DFT results

Ti2VO5 (Cmcm) by r²SCAN+U => bulk modulus 191 GPa
orthorhombic ThWB4 (Cmmm) by r2SCAN => bulk modulus 235 GPa